| crystal | space group | system | method | remark | result |
|---|---|---|---|---|---|
| Ta₄Pt₅ | I4/mmm, no. 139 | - | HSE06 | - | D(E) averaged from about 0.2 eV below to about 0.2 eV above EF 0.688 states/eV per atom |
| Ti2Co | I4/mmm | - | HSE03 | - | D(E) averaged from about 0.2 eV below to about 0.2 eV above EF 0.626 states/eV per atom; spin polarization ratio near the Fermi energy 12.12 %; largest local magnetic moment (spin contribution) 1.657 μB |
| Ca2CoCuN2 | Pmmm | - | PET-OMat-S (machine-learned potential) | - | cell volume per atom 15.1 A^3/atom |
| TiZnIn2 | P4/mmm | - | r2SCAN | without LO-TO splitting | highest Γ-point phonon frequency 239 cm-1 |
| InAlZnO4 | R3m | - | B3LYP | - | calculated bandgap 3.96 eV |
| PbH4O2Br2 | C2/m | - | MACE-MPA-0 (machine-learned potential) | doubtful: it relaxed to a cell whose proportions differ from the given one's by over 8% | formation energy from the elements -1.14 eV atom⁻¹ |
| RbTe | Pbam, no. 55 | [100] axis strained uniaxially by +1.6% | MACE-MPA-0 (machine-learned potential) | - | cell volume per atom 43.4 A^3/atom |
| Cu5Al7 | Amm2 | - | r2SCAN | - | D(E) averaged from about 0.4 eV below to about 0.4 eV above EF 0.300 states/eV per atom |
| Rb₂MgMnF₆ | Fm-3m, no. 225 | AFM, alternating (001) planes | PBEsol | - | largest local magnetic moment (spin contribution) 4.549 μB; energy difference ΔE with respect to the ferromagnetically initialised state -1.67 meV per Mn atom |
| Sn₄SiGe₃ | R3m, no. 160 | [0001] axis strained uniaxially by -0.75% | r2SCAN | - | average lateral strain 0.161 % |
| L10 TiRh | - | +2% (001) biaxial strain, out-of-plane dimension fixed | r2SCAN | - | mean NN distance 2.722 Å; shortest Ti–neighbor distance in the first coordination shell 2.722 Å; maximum first-shell bond length around titanium 3.000 Å |
| CoCu₇ | P-6m2, no. 187 | same cell size and shape as AgCu₇ | PBEsol | - | total magnetic moment per atom 0.16 μB/atom |